First-principles data

At the rev-vdW-DF2//r2SCAN+rVV10 level, the etch step *Y + *OH + HF(g) → *Y-F + H2O(g) (HF turning OH into H2O; once the site has reacted with 1 HF) on bare (111) surface of cubic bixbyite Y2O3 (A_cell = 1.94 nm²) (remark: not checked against measurements; a higher saddle may lie on the way; the barrier may be largely the molecule's release from another site) shows an activation barrier (from the adsorbed state) of 1.02 eV, a transition-state energy (relative to the separated reactants) of -0.08 eV and a reverse barrier (from the adsorbed products) of 1.26 eV.
According to r2SCAN+rVV10, the reaction SiH3* → SiH2* + H* (decomposition of an adsorbed fragment; the group's H moves to a surface Ge atom that is three or more bonds from its site, and its Si atom bonds to a surface Ge atom that is two bonds from its site) at the two atoms of one dimer (Ge-SiH3 and Sn-H) on clean Ge(001)-(2×1) apart from the reaction site (in-plane supercell area 2.56 nm²) (remark: this method missed its lab check on barriers; a bare dimer is flat rather than buckled in some state; a spin crossing wasn't calculated; a structure isn't fully relaxed) has an activation barrier of 1.19 eV and a reverse barrier of 0.97 eV.
According to HSE06-D3(BJ)//r2SCAN+rVV10, the ligand transfer F* + SiHCl(CH3)2 → Cl* + SiHF(CH3)2, which hands Cl to the added Zn atom (originally bonded to 5 F) on ZnF2(110) with one added ZnF2 unit (1.65 nm² slab cell) (remark: r2SCAN+rVV10 missed its lab check on barriers) has an activation barrier (from the adsorbed state) of 0.53 eV, a transition-state energy (relative to the separated reactants) of -0.52 eV and a reverse barrier (from the adsorbed products) of 1.02 eV.
According to RPBE//r2SCAN+rVV10, the etch step Cl2(g) → Cl (on 2 Au) + Cl (on 3 Au) (Cl2 breaking its Cl-Cl bond) on Au(111) at zero adsorbate coverage (1.16 nm² slab cell) (remark: not checked against measurements; a structure isn't fully relaxed) has an activation barrier (from the start of the path) of 0.07 eV, a transition-state energy (relative to the separated reactants) of 0.13 eV, a reverse barrier of 1.26 eV and an overall barrier (largest rise from any state to a later one) of 0.13 eV.
According to rev-vdW-DF2//r2SCAN+rVV10, the reaction O-H* + O-Hf(NMe2)3* → (O)2Hf(NMe2)2* + HNMe2 (later ligand exchange; following O-H* + Hf(NMe2)4 → O-Hf(NMe2)3* + HNMe2; the grafted Hf is bonded to one O and one OH of the surface) on amorphous Ta2O5 with 4.7 OH per nm² (1.27 nm² cell) (remark: r2SCAN+rVV10 missed its lab check on barriers; one patch of a glass that a learned potential made; the starting surface has a lower form) has an activation barrier (from the start of the path) of 0.74 eV and a reverse barrier (from the adsorbed products) of 1.20 eV.
According to RPBE//r2SCAN+rVV10, the reaction O-Sc(C5H5)2* + H2O → O-Sc(C5H5)(OH)* + CpH (co-reactant's ligand exchange; following O-H* + ScCp3 → O-Sc(C5H5)2* + CpH; the grafted Sc is bonded to one O and one OH of the surface) on hydroxylated α-cristobalite SiO2(101) (single silanols, 4.9 OH/nm²) (A_cell = 1.63 nm²) (remark: r2SCAN+rVV10 missed its lab check on barriers) has an activation barrier (from the adsorbed state) of 0.97 eV, a transition-state energy (relative to the separated reactants) of 0.08 eV and a reverse barrier (from the adsorbed products) of 0.44 eV.
According to RPBE//r2SCAN+rVV10, the etch step (*Ge)2Ge(OH)2 + H2O(g) + NH3(g) → (*Ge)Ge(OH)3 + *GeH + NH3(g) (H2O breaking the Ge-Ge back bond, with NH3 as the proton's relay; once the site has reacted with 1 H2O) on Ge(100)-(2×1), with one H on each dimer atom (1.28 nm² cell) (remark: r2SCAN+rVV10 missed its lab check on barriers; a barrierless path may exist; a higher saddle may lie on the way; the saddle covers only a later part of the step) has an activation barrier (from the adsorbed state) of 1.99 eV and a transition-state energy (relative to the separated reactants) of 1.59 eV.
At the HSE06-D3(BJ)//r2SCAN+rVV10 level, the reaction H(g) + Cl* → HCl(g) (abstraction by a radical) at a surface C atom on diamond(001)-2×1, otherwise covered with H (adjacent C-H group, surface supercell of 1.01 nm²) (remark: r2SCAN+rVV10 missed its lab check on barriers) shows an activation barrier (from the adsorbed state) of 0.20 eV, a transition-state energy (relative to the separated reactants) of 0.18 eV, a reverse barrier (from the adsorbed products) of 0.91 eV and an overall barrier (largest rise from any state to a later one, desorption included) of 0.20 eV.
According to RPBE//r2SCAN+rVV10, the etch step (*Si)Si(OH)3 + HF(g) → *SiH + SiF(OH)3(g) (HF breaking the last Si-Si back bond; once the site has reacted with 2 H2O) on H-terminated Si(110) (one H per surface Si atom) (A_cell = 1.25 nm²) (remark: r2SCAN+rVV10 missed its lab check on barriers) has an activation barrier (from the adsorbed state) of 1.52 eV and a transition-state energy (relative to the separated reactants) of 1.30 eV.
At the HSE06-D3(BJ)//r2SCAN+rVV10 level, the ligand transfer F* + SiBr4 → Br* + SiFBr3, which hands Br to a top Zr atom (originally bonded to 6 F) on β-ZrF4(100) surface (1.54 nm² slab cell) (remark: r2SCAN+rVV10 missed its lab check on barriers) shows an activation barrier (from the adsorbed state) of 0.84 eV, a transition-state energy (relative to the separated reactants) of 0.22 eV, a reverse barrier (from the adsorbed products) of 0.91 eV and an overall barrier (largest rise from any state to a later one, desorption included) of 0.84 eV.
At the HSE06-D3(BJ)//r2SCAN+rVV10 with a ωB97M-V cluster correction level, the reaction N-H* + N-Mg(C5H5)* → (N)2Mg* + CpH (later ligand exchange; following N-H* + MgCp2 → N-Mg(C5H5)* + CpH; the grafted Mg is bonded to one N and two NH2 of the surface) on β-Si3N4(0001) surface with 6.0 NH2/nm² and 6.0 NH/nm² (A_cell = 1.50 nm²) (remark: r2SCAN+rVV10 missed its lab check on barriers) shows an activation barrier of 1.67 eV, a reverse barrier (from the adsorbed products) of 0.44 eV and an overall barrier (largest rise from any state to a later one, desorption included) of 1.85 eV.
According to rev-vdW-DF2//r2SCAN+rVV10, the etch step *GeF + HCl(g) → *GeF-Cl + H (on 1 O) (HCl splitting its H-Cl bond) on fluorinated rutile GeO2(110) with 5.6 terminal and 5.6 bridging F per nm² (A_cell = 1.07 nm²) (remark: not checked against measurements; other bonds change too; sensitive to the slab's thickness) has an activation barrier (from the adsorbed state) of 2.32 eV, a transition-state energy (relative to the separated reactants) of 2.08 eV and a reverse barrier of 0.72 eV.
At the r2SCAN on r2SCAN+rVV10 geometries level, the reaction Si-Si + H2S → Si-SH + H-Si of one molecule with one Si-Si bond in a-Si:H with 10 at.% H (H12Si108 model) (at the bond with the lowest TS energy found) (remark: barely checked against measurements; a learned potential made the glass; probably about 0.2 eV too low, to judge by coupled cluster on molecules) shows an activation barrier (from the molecule's lowest state beside the bond) of 0.77 eV.
At the ωB97M-V//r2SCAN+rVV10 level, the reaction AsH3(g) → AsH2* + H* (dissociative adsorption; AsH2 goes to the In atom and H to the As atom) at two bonded surface atoms (bare In and bare As) on GaAs(110) surface without adsorbates (in-plane supercell area 1.35 nm²) (remark: r2SCAN+rVV10 missed its lab check on barriers) shows an activation barrier (from the adsorbed state) of 1.60 eV, a transition-state energy (relative to the separated reactants) of 0.93 eV and a reverse barrier of 1.65 eV.
According to r2SCAN on r2SCAN+rVV10 geometries, the reaction Se-Se + H2S → Se-SH + H-Se of one molecule with one Se-Se bond in GeSe2 with an amorphous structure (at the bond with the lowest TS energy found) (remark: barely checked against measurements; a learned potential made the glass; probably about 0.2 eV too low, to judge by coupled cluster on molecules; a higher saddle may lie on the way) has an activation barrier (from the molecule's lowest state beside the bond) of 1.19 eV.
According to rev-vdW-DF2//r2SCAN+rVV10, the reaction AlMe3 → AlMe2* + Me* (dissociative adsorption) on bare wurtzite ZnO(10-10) (1.34 nm² cell) (remark: r2SCAN+rVV10 missed its lab check on barriers) has an activation barrier (from the adsorbed state) of 1.23 eV, a transition-state energy (relative to the separated reactants) of -0.92 eV, a reverse barrier of 0.04 eV and an overall barrier (largest rise from any state to a later one) of 1.23 eV.
According to HSE06-D3(BJ)//r2SCAN+rVV10, the reaction O-H* + Sb(NMe2)3 → O-Sb(NMe2)2* + HNMe2 (first ligand exchange) on hydroxylated m-HfO2(-111) with 2.3 terminal and 2.3 bridging OH groups per nm² (in-plane supercell area 1.31 nm²) (remark: r2SCAN+rVV10 missed its lab check on barriers; the barrier may be largely the molecule's release from another site) has an activation barrier (from the adsorbed state) of 0.39 eV, a transition-state energy (relative to the separated reactants) of -1.55 eV, a reverse barrier (from the adsorbed products) of 0.57 eV and an overall barrier (largest rise from any state to a later one, desorption included) of 0.39 eV.
According to RPBE//r2SCAN+rVV10, the reaction H2O → OH* + H* (dissociative adsorption) on clean (110) surface of InAs (in-plane supercell area 1.57 nm²) (remark: r2SCAN+rVV10 missed its lab check on barriers) has an activation barrier (from the adsorbed state) of 1.48 eV, a transition-state energy (relative to the separated reactants) of 1.09 eV and a reverse barrier of 0.42 eV.
At the ωB97M-V//r2SCAN+rVV10 level, the reaction H2O(g) + H* → OH* + H2(g) (exchange with a surface group; the molecule's H atom bonds to the surface group's H atom, and the rest of the molecule stays on the surface) at a surface Al atom on H-terminated AlN(0001) (θ(H) = 3/4, in-plane cell area 1.00 nm²) (remark: not checked against measurements; a higher saddle may lie on the way; the saddle covers only a later part of the step; the saddle may be that of another motion) shows an activation barrier (from the adsorbed state) of 0.49 eV and a transition-state energy (relative to the separated reactants) of -1.67 eV.
According to r2SCAN+rVV10, the reaction Bi(CH3)3(g) → Bi(CH3)2* + CH3* (dissociative adsorption; Bi(CH3)2 goes to the Sb atom and CH3 to the Ga atom) at two bonded surface atoms (bare Ga and bare Sb) on GaSb(110) surface without adsorbates (in-plane supercell area 1.58 nm²) (remark: this method missed its lab check on barriers; a higher saddle may lie on the way) has an activation barrier (from the adsorbed state) of 1.31 eV, a transition-state energy (relative to the separated reactants) of 0.45 eV, a reverse barrier of 1.96 eV and an overall barrier (largest rise from any state to a later one) of 1.31 eV.
At the HSE06-D3(BJ)//r2SCAN+rVV10 level, the ligand transfer O* + SF4 → O-SF3* + F*, which hands F to a top Ni atom (originally bonded to 5 O) on bare NiO(100) (1.38 nm² cell) (remark: not checked against measurements; a lower path may exist) shows an activation barrier (from the adsorbed state) of 0.61 eV, a transition-state energy (relative to the separated reactants) of -0.23 eV, a reverse barrier of 0.27 eV and an overall barrier (largest rise from any state to a later one) of 0.61 eV.
At the RPBE//r2SCAN+rVV10 level, the reaction NH3(g) + CH3* → NH2* + CH4(g) (exchange with a surface group; the molecule's H atom bonds to the surface group's C atom, and the rest of the molecule stays on the surface) at a surface Ga atom on otherwise bare GaN(10-10) (adjacent N-H group, surface supercell of 1.32 nm²) (remark: not checked against measurements; a higher saddle may lie on the way; the barrier may be largely the molecule's release from another site; the saddle covers only a later part of the step) shows an activation barrier (from the adsorbed state) of 1.49 eV and a transition-state energy (relative to the separated reactants) of 0.49 eV.
At the r2SCAN+rVV10 level, the reaction Sn-O + H2O → Sn-OH + H-O of one molecule with one Sn-O bond in ZnSnO3 with an amorphous structure (one 2.02 Å bond, chosen for its low-lying saddle point, between the attacked Sn (bonded to 5 O) and the leaving O (bonded to 1 Zn and 2 Sn, at 117° and 141° to the bond)) (remark: barely checked against measurements; a learned potential made the glass; other bonds change too; probably about 0.2 eV too low, to judge by coupled cluster on molecules; the search is unsure in glasses with a metal; includes the molecule's move from another atom, where it may react more easily) shows an activation barrier (from the molecule's lowest state beside the bond) of 0.44 eV.
At the r2SCAN+rVV10 level, the reaction La-O + H2S → La-SH + H-O of one molecule with one La-O bond in La2Si2O7 with an amorphous structure (one 2.41 Å bond, chosen for its low-lying saddle point, between the attacked La (bonded to 7 O) and the leaving O (bonded to 1 Si and 2 La, at 97° and 121° to the bond)) (remark: barely checked against measurements; a learned potential made the glass; other bonds change too; probably about 0.2 eV too low, to judge by coupled cluster on molecules; the search is unsure in glasses with a metal; includes the molecule's move from another atom, where it may react more easily; the attacked bond doesn't fully break) shows an activation barrier (from the molecule's lowest state beside the bond) of 0.12 eV.